Relaxed structures from a DFT study of the gas-phase reaction Ru(dmbd)(CO)2 + C6H5OH → RuH(OC6H5)(dmbd)(CO)2; second reactant: a molecular model of a phenolic hydroxyl, surface modeled: an oxidised carbon mask, or a resist, dmbd: 2,3-dimethylbutadiene

They can include metastable forms and fragments. Learned potentials proposed many of the starting structures.

A free molecule (14 C, 16 H, 3 O and 1 Ru atoms, singlet), relaxed in ωB97X-D3(BJ):
34
pbc="F F F"
Ru -1.103 -1.139 0.423
C -0.447 -0.698 -2.033
H -0.48 0.302 -2.474
H -1.195 -1.414 -2.377
C 0.612 -1.05 -1.242
C 1.787 -0.13 -1.037
H 2.596 -0.462 -1.71
H 2.157 -0.154 -0.007
H 1.526 0.908 -1.283
C 0.568 -2.367 -0.541
C 0.817 -2.41 0.815
H 0.724 -3.363 1.341
H 1.275 -1.576 1.351
C 0.241 -3.617 -1.323
H -0.51 -3.446 -2.105
H 1.162 -3.961 -1.823
H -0.109 -4.422 -0.662
C -2.256 -2.499 -0.13
O -2.989 -3.329 -0.426
C -2.582 0.021 0.671
O -3.498 0.668 0.862
H -1.477 -1.57 1.881
O 0.136 0.263 1.306
C 0.16 1.578 1.126
C 0.956 2.355 2.001
H 1.493 1.834 2.799
C 1.049 3.734 1.858
H 1.671 4.304 2.555
C 0.355 4.401 0.839
H 0.428 5.486 0.732
C -0.429 3.649 -0.033
H -0.979 4.146 -0.839
C -0.526 2.26 0.098
H -1.133 1.697 -0.614

A free molecule (14 C, 16 H, 3 O and 1 Ru atoms, singlet), relaxed in ωB97X-D3(BJ):
34
pbc="F F F"
Ru -1.168 -1.097 0.321
C 0.668 -2.46 0.798
H 0.501 -3.418 1.297
H 1.13 -1.659 1.379
C 0.503 -2.38 -0.568
C 0.168 -3.599 -1.395
H -0.254 -4.401 -0.772
H 1.1 -3.973 -1.85
H -0.53 -3.381 -2.213
C 0.646 -1.053 -1.237
C -0.348 -0.639 -2.082
H -1.103 -1.315 -2.486
H -0.312 0.37 -2.501
C 1.844 -0.19 -0.941
H 2.681 -0.549 -1.563
H 1.646 0.861 -1.188
H 2.141 -0.243 0.111
C -2.345 -2.392 -0.328
O -3.098 -3.179 -0.684
C -2.606 0.125 0.503
O -3.501 0.811 0.651
H -1.647 -1.536 1.746
O 0.075 0.228 1.311
C 0.159 1.545 1.173
C 0.913 2.268 2.129
H 1.368 1.705 2.949
C 1.065 3.646 2.034
H 1.651 4.173 2.794
C 0.475 4.366 0.987
H 0.594 5.45 0.917
C -0.266 3.668 0.036
H -0.734 4.207 -0.794
C -0.422 2.281 0.117
H -0.992 1.76 -0.654
